Calculated properties

Crystal & Symmetry & Functional & Result \\
\hline
HfZr2N3 & I4/mmm, no. 139 & PET-OMat-S (machine-learned potential) & elastic constant C44 100.7 GPa \\
GaAlS3 & R3c, no. 161 & PET-OMat-S (machine-learned potential) & elastic constant C44 27.84 GPa; Poisson's ratio from the Hill-averaged bulk and shear moduli 0.315; v_L (polycrystal) 6.282 km s⁻¹; polycrystalline shear wave velocity 3.264 km s⁻¹; Debye temperature derived from elastic moduli 414.1 K \\